Computed values

Crystal & System & Method & Remark & Harmonic frequency [1/cm] \\
\hline
SiO2(101) (α-cristobalite, 4.9 single silanols/nm²) & band of the C-C stretch of CH2 bonded to two C (mixed with the bend of CH bonded to two C and Ir; the 4th highest in wavenumber of 4 such; one mode per cell) at the reacting site after the step O-H* + Ir(EtCp)(cod) → O-Ir(cod)* + EtCpH (cod = 1,5-cyclooctadiene), slab model with a cell area of 1.6 nm² & r2SCAN+rVV10 & such values missed their lab check in r2SCAN+rVV10; the product may have lower forms & 794 \\